First-principles data

[HSE12s] AlZn₃Zr₂ (No. 25): N(E) within ~0.2 eV of E_F = 0.388 states/eV per atom
[revTPSS] Mo₂Hf₃TiC₃ (No. 156), constrained to the TiNb₃Mo₂C₃ lattice: N(E) within ~0.2 eV of E_F = 0.948 states/eV per atom
[revTPSS] AuTiZr (No. 74): N(E) within ~0.2 eV of E_F = 1.333 states/eV per atom
[WC] L12 Ni₃Ge, ε = +1.6% along [111], all other strain components zero: N(E) within ~0.2 eV of E_F = 0.606 states/eV per atom, Fermi velocity averaged over the Fermi surface = 1.425 10⁵ m/s
[DFT (LDA)] ScHfN2 (P4/mmm): N(E) within ~0.2 eV of E_F = 0.221 states/eV per atom, Fermi velocity averaged over the Fermi surface = 9.027 10⁵ m/s
[PBEsol+SOC] Ta2AlC MAX phase (P63/mmc), +2.4% biaxial strain in the (10-10) plane, other dimensions held: N(E) within ~0.2 eV of E_F = 0.394 states/eV per atom
[LDA+SOC] RuSrP (No. 129), -2.4% (001) biaxial strain: N(E) within ~0.2 eV of E_F = 0.521 states/eV per atom
[optB88-vdW] IrHf₃Zr₂ (No. 166): N(E) within ~0.2 eV of E_F = 1.019 states/eV per atom
[DFT-PBEsol] TiPS (No. 129): N(E) within ~0.2 eV of E_F = 0.492 states/eV per atom, unscreened plasma energy averaged over polarisation directions = 4.287 eV, ω_p (basal plane) = 4.995 eV, Drude plasma energy ħω_p along the c axis = 2.287 eV, direction-averaged ρλ = 12.94 10⁻¹⁶ Ω m², in-plane ρλ product = 9.939 10⁻¹⁶ Ω m²
[MS-PBEl] VS₂ (No. 186) (remark: not the ground state; doubtful): N(E) within ~0.2 eV of E_F = 0.768 states/eV per atom
[HSEsol] Pd₂Nb (No. 139): N(E) within ~0.2 eV of E_F = 0.382 states/eV per atom, Fermi velocity averaged over the Fermi surface = 5.286 10⁵ m/s
[optB88-vdW] InPdTi (No. 194): N(E) within ~0.2 eV of E_F = 0.795 states/eV per atom